Simulation summary

When As on Si's site next to F on C's site in 4H-SiC [P63mc] (in its lowest form at each charge) is calculated with DD-r²SCAN (remark: not checked against measurements), the trace of the relaxation volume tensor for q = +2, E_F at the VBM is 7.3 Å3, the V_rel (q = +2, E_F = CBM) is 8.2 Å3, the formation energy shift per percent of tensile biaxial (001) strain, q = +2, at E_F = E_V is -308 meV/%, the lowest slope of formation energy vs. tensile strain among defect orientations, uniaxial stress along [100], charge +2, Fermi level at the valence band maximum is -166 meV/% and the strain coefficient of the formation energy (tension positive) for uniaxial loading along [100] with free lateral relaxation, most positive over orientations, charge +2, Fermi level at E_V is -36 meV/%.